First-principles data

- In2Se (diindium selenide) (space group Fmm2), using the In2Te cell parameters: rSCAN N(E) within ~0.2 eV of EF 0.135 states/eV per atom
- TiRu5Al4 (space group P4/mmm), pressure: 5 GPa: WC N(E) within ~0.2 eV of EF 0.743 states/eV per atom
- Bi5GeS4 (space group I4/m): GGA-PBEsol N(E) within ~0.2 eV of EF 0.619 states/eV per atom
- Au2CdTe2 (space group P2_1/m), using the In2CdTe2 cell parameters: r2SCAN meta-GGA N(E) within ~0.2 eV of EF 0.667 states/eV per atom
- Ti4CrMoFe2 (space group P4/mmm): MS-B86bl (remark: doubtful: the cells may be in different spin or electronic states, so their differences needn't come from the stated change) N(E) within ~0.2 eV of EF 1.005 states/eV per atom
- Ta5Mn4Fe (space group P4/mmm): r2SCAN meta-GGA N(E) within ~0.2 eV of EF 0.369 states/eV per atom, DOS spin polarization near EF 48.47 %, Voigt–Reuss–Hill shear modulus 116.3 GPa, VRH Young's modulus 301.4 GPa, stiffness matrix element C11 467.7 GPa, stiffness matrix element C12 132.1 GPa
- LuAlC (space group Cmcm): r²SCAN+SOC N(E) within ~0.2 eV of EF 0.110 states/eV per atom
- Co3AgAl4 (space group P4/mmm), pressure: 6 GPa: AM05 N(E) within ~0.2 eV of EF 0.476 states/eV per atom
- V2Pt3Zn (space group P4/mmm), (110) biaxial strain, ε = -1.6%: rMS-RPBEl N(E) within ~0.2 eV of EF 0.567 states/eV per atom
- Cu3Al (space group P6_3/mmc): vdW-DF-cx N(E) within ~0.2 eV of EF 0.310 states/eV per atom
- A15 niobium-three-tin, (110) biaxial strain, ε = -2%: HSE12s (remark: doubtful: the cells may differ in a second way, such as a distortion that only some of them made, so their differences needn't come from the stated change) N(E) within ~0.2 eV of EF 0.912 states/eV per atom
- TaO (tantalum(II) oxide) (space group P4/nmm): r2SCAN meta-GGA N(E) within ~0.2 eV of EF 0.625 states/eV per atom, average electron speed at the Fermi level 3.849 10⁵ m/s
- Ni3Ag2In (space group C2), pressure: 5 GPa: OFR2 N(E) within ~0.2 eV of EF 0.800 states/eV per atom
- WIr4 (space group I4/m): r2SCAN meta-GGA N(E) within ~0.2 eV of EF 0.806 states/eV per atom
- W4Pd (space group Fmmm): DFT-LDA N(E) within ~0.2 eV of EF 0.577 states/eV per atom
- TiFeRhGe (space group F-43m), using the MnFeRhGe cell parameters: mBEEF N(E) within ~0.2 eV of EF 0.407 states/eV per atom, average electron speed at the Fermi level 2.881 10⁵ m/s, DOS spin polarization near EF 98.22 %, largest local spin magnetic moment μ_spin 1.247 μB
- Hf3Co2Cu2 (space group I4/mmm), pressure: 3 GPa: rSCAN N(E) within ~0.2 eV of EF 0.658 states/eV per atom, DOS spin polarization near EF -24.76 %, largest local spin magnetic moment μ_spin 1.312 μB
- Y3ZrRh4 (space group P4/mmm), +2% biaxial strain in the (001) plane, other dimensions held: MS-B86bl (remark: doubtful: the k-mesh, or the interpolation on it, may be too coarse) N(E) within ~0.2 eV of EF 0.572 states/eV per atom
- CoNiV2Sb4 (space group P-3m1): r2SCAN meta-GGA N(E) within ~0.2 eV of EF 0.731 states/eV per atom
- MnCoBi3 (space group Cmmm): AM05 N(E) within ~0.2 eV of EF 0.598 states/eV per atom, DOS spin polarization near EF -4.45 %, largest local spin magnetic moment μ_spin 3.689 μB
- Ta3WCN2 (space group Imm2): r2SCAN meta-GGA N(E) within ~0.2 eV of EF 0.292 states/eV per atom
- NbAlF5 (space group Immm), using the VAlF5 cell parameters: GGA-PBEsol (remark: doubtful: a missing or small moment may come from starting with too little spin, or none) N(E) within ~0.2 eV of EF 1.575 states/eV per atom
- MgCu2SnTe4 (space group Amm2): optPBE-vdW N(E) within ~0.2 eV of EF 0.293 states/eV per atom
- SnTaNbTe6 (space group Cm): mBEEF (remark: doubtful) N(E) within ~0.2 eV of EF 0.390 states/eV per atom